Computed values

zinc oxide (ZnO), substitutional osmium impurity at the zinc site, charge +3, spin 1/2, about Cs symmetry, nucleus: O with 4 Zn at 1.93 to 1.99 Å, 3.94 Å from the atom with the most spin, mean of 2 alike
functional: r2SCAN on HSE06 geometries
remark: in a test radical the isotropic part was over 25% off the all-electron value
¹⁷O isotropic hyperfine coupling constant: -3.89 MHz
anisotropic part b of the ¹⁷O hyperfine interaction (A∥ = a_iso + 2b): -1.03 MHz

zinc-blende ZnS(110) with 1 ML of H2S (one per surface Zn), one-third dissociated into SH and H, band of the torsion of SH bonded to Zn (mixed with the torsion of SH2 bonded to Zn; one mode per cell) at the reacting site before the step S-H* + HfCl4 → S-HfCl3* + HCl, simulation cell of 1.2 nm²
functional: PBEsol
remark: less sure, as it couples to atoms that were held
harm. freq.: 461 cm⁻¹

first transition state in the aqueous cleavage of the Mo-N bond of MoO2(OH)-NHMoO2OH (a cluster model of the oxidised surface of a nitride of Mo) by F⁻, 3 further explicit waters, etchant at 1 mol/L, a path on which the metal first binds the new group; at this point: Mo-F forms and H transfer
functional: B3LYP-D4/C-PCM
Mo–N(leaving group) distance: 2.066 Å
imaginary frequency (absolute value): 99 cm⁻¹
length of the forming Mo–F bond: 2.577 Å
angle between the forming bond and the leaving-group bond: 70 °

amorphous Ga-Zn oxide (Ga:Zn = 5:1), O atom (neighbours Ga at 1.89 Å (which has 4 O), Ga at 1.93 Å (4 O), Ga at 1.94 Å (4 O); 2.22 Å from the defect) at an O vacancy (charge +2; the missing O was bonded to 3 Ga; nearest metals Ga at 2.2 Å, Ga at 2.3 Å, Ga at 2.4 Å, Ga at 2.9 Å and Ga at 3.3 Å), 1 eV broadening, energy scale calibrated to ZnO's measured peak
functional: r2SCAN with half a core hole
remark: not checked against measurements; a learned potential made the glass
oxygen K-edge photoabsorption cross section at peak 1 of 3: 1.45 Mb
O K-edge XAS peak cross-section (peak 2 of 3): 1.10 Mb
O K-edge XANES peak cross-section (peak 3 of 3): 0.49 Mb

short-circuited TiN(111)/Al0.67Sc0.33N(0001)/TiN(111) capacitor with a wurtzite film and Ti-terminated electrodes, 8 cation planes thick, ordered alloy with zigzag chains of the rarer cation, rock-salt TiN strained to fit the film, single domain, with 1/3 O added for each outermost cation at its top interface
functional: TASK on r2SCAN+rVV10 geometries
remark: not checked against measurements; the electrode is strained by up to 5.6%; an interface reacted; sensitive to spin; carriers spilled into the film in r2SCAN+rVV10, so barriers and fields reflect a pinned band edge, not the interface
difference in electron barrier height averaged over both contacts (upward minus downward polarisation): 0.39 eV

substitutional F at the O site in a-InGaZnO with In:Ga:Zn = 3:1:1, O site with original O–In bond lengths of 2.10, 2.18, 2.23 and 2.40 Å, EF at the CBM, referenced to ½F2 and ½O2
functional: HSE06 (relaxed in HSE06)
remark: a learned potential made the glass; not checked against measurements; one site in one model; includes a lasting rearrangement of the glass
E_f (q = +1): -1.06 eV

niobium trialuminide (NbAl3) in No. 139, D0₂₂, [100] uniaxial compression, all other stress components zero
functional: r²SCAN
length of the most stretched Nb–Al bond at 0% compressive strain: 2.875 Å
length of the most stretched Nb–Al bond at 0.8% compressive strain: 2.881 Å
length of the most stretched Nb–Al bond at 2% compressive strain: 2.890 Å
length of the most stretched Nb–Al bond at 4% compressive strain: 2.908 Å
length of the most stretched Nb–Al bond at 6% compressive strain: 2.928 Å
length of the most stretched Nb–Al bond at 8% compressive strain: 2.952 Å

reactant complex of the gas-phase ligand exchange Co(EtCp)2 + AlH3 → CoH(EtCp) + AlH2(EtCp), spin multiplicity 2
functional: ωB97X-D3(BJ)
Al–C separation for the bond created by the reaction: 2.79 Å
MBO(Al–C) for the bond formed during the reaction: 0.21

Cu(111) (clean surface), C atom (bonded to N and 3 C; one of 2 alike) of intact adsorbed Mo(NtBu)2(NMe2)2, 0.67 nm⁻² coverage
functional: RPBE ΔSCF on r2SCAN+rVV10 geometries
remark: not checked against measurements
core-level C 1s binding-energy shift (relative to C bonded to N and 3 C in gaseous Mo(NtBu)2(NMe2)2, after adding the adsorbate-free surface's work function): -0.07 eV

hydroxylated α-Al2O3(0001), with 15.3 bridging OH per nm², C atom (in C2H5Al; bonded to 2 H and Al) of the adsorbed product of the step O-AlMe2* + O → O-AlMe(CH2)* + OH (earlier: AlMe3 monomer binds at O-H and loses Me as CH4), coverage 0.73 per nm²
functional: r2SCAN ΔSCF on r2SCAN+rVV10 geometries
remark: its lab check passed, but had no case like this; the product may have lower forms; less sure, as electrons probably drifted into a level that the hole pulls down; about the mean of a spin-split line
C 1s binding energy (referenced to the vacuum level of the adsorbate-free surface, calibrated to one measured line): 288.00 eV

polar orthorhombic (Pca21) HfO2 with Sc on 6.25% of the cation sites and compensating vacancies on 1.56% of the O sites, clamped to the polar phase's (111) plane at +1% biaxial strain, in its own lowest orientation, one quasi-random Hf30Sc2O63 cell
functional: r2SCAN+rVV10
effective number of nearest neighbors of Sc: 6.1
mean bond length of scandium atoms: 2.140 Å
effective number of nearest neighbors of Hf: 6.7
mean bond length of hafnium atoms: 2.134 Å
effective number of nearest neighbors of O: 3.4
mean bond length of oxygen atoms: 2.134 Å

interstitial H near the amorphous SiO2/β-Ga2O3(010) interface, on the a-SiO2 side, 3.4 Å from interface 1, bonds: 1 O at charge +1, 1 Si at charge -1
functional: HSE06
remark: one site in one model; one charge is only metastable; its depth differs with its charge; this method missed its lab check
thermodynamic transition level ε(+1/0) relative to the β-Ga2O3 VBM: 5.86 eV
transition level below conduction band of β-Ga2O3 (+1/0): -1.67 eV
Fermi level above the amorphous SiO2 VBM at which charge states +1 and 0 have equal formation energy: 6.26 eV
energy from the +1/0 transition level up to the amorphous SiO2 CBM: 1.22 eV
thermodynamic transition level ε(+1/-1) relative to the β-Ga2O3 VBM: 4.26 eV
transition level below conduction band of β-Ga2O3 (+1/-1): -0.07 eV

clean rutile SnO2(110) surface, reaction Sn(OiPr)2* + iPrOH(g) → Sn(OiPr)3* + H* (on O) at a top Sn atom (originally bonded to 5 O), cell area 1.29 nm²
functional: RPBE//r2SCAN+rVV10
remark: not checked against measurements; a state may be metastable; sensitive to the slab's thickness
ΔE of ligand uptake: -0.18 eV

hydroxylated anatase TiO2(001) with 4.7 terminal OH/nm², reaction O-H* + O-Ti(NEtMe)3* → (O)2Ti(NEtMe)2* + HNEtMe (later ligand exchange; following O-H* + Ti(NEtMe)4 → O-Ti(NEtMe)3* + HNEtMe; the grafted Ti is bonded to one O of the surface), surface supercell of 1.28 nm²
functional: RPBE//r2SCAN+rVV10
remark: r2SCAN+rVV10 missed its lab check on barriers; may be largely strain; the forward barrier counts from a state in which a bond has already changed; the starting surface has a lower form
activation energy from an intermediate: 0.22 eV
Ea,rev (from an intermediate): 0.17 eV
overall energy barrier including desorption (largest rise from any state to a later one): 0.24 eV

reaction Co(EtCp)2(g) + 5 (CH3)3CNH2(g) → Co(s) + 5 CH3C(CH2)NH2(g) + 19/2 C2H4(g)
functional: ωB97M-V with measured sublimation enthalpies
remark: this method missed its lab check
ΔHr at 298 K: 10.07 eV

amorphous In-Ga-Zn-O (In:Ga:Zn = 4:2:3), mean spectrum of 48 random O atoms, defect-free model, absolute energies fixed by the experimental peak of ZnO, 1 eV broadening applied
functional: r2SCAN with a full core hole
remark: such values missed their lab check; a learned potential made the glass
X-ray absorption onset E_onset at the O K edge (0.25 Mb criterion): 531.81 eV
centre of gravity of the oxygen K-edge X-ray absorption spectrum over 528–548 eV: 538.53 eV
O K-edge XAS peak position (only peak): 534.3 eV